Simulation summary

According to optB86b-vdW, Cu2SnSb in P-6m2 has a density of states within about 0.4 eV of the Fermi level of 0.382 states/eV per atom.